First-principles data

At the TASK level, O_i point defect near the interface of a-Al2O3 on a-InGaZn4O7 (z = 5.4 Å into a-Al2O3 (z = 0 at interface 2), nearest bonded atoms 1 O at q = +2 and 4 Al at q = -2) (remark: one site in one model; the glass itself may hold the carrier; the defect moves or rebonds away from this site; not converged with the cell's size; its depth differs with its charge; the same calculation in HSE06 missed its lab check) shows a Fermi level above the amorphous InGaZn4O7 VBM at which charge states 0 and -2 have equal formation energy of 0.74 eV. At the HSE level, O vacancy with added N near the amorphous HfO2/amorphous InGaZn4O7 interface (depth in a-HfO2 = 0.2 Å, relative to interface 1) (remark: one site in one model; a metastable level; the glass itself may hold the carrier; includes a wider rearrangement of the stack; this method missed its lab check) shows a Fermi level above the amorphous InGaZn4O7 VBM at which charge states +2 and +1 have equal formation energy of 2.27 eV and a Fermi level above the amorphous InGaZn4O7 VBM at which charge states +1 and 0 have equal formation energy of 2.09 eV.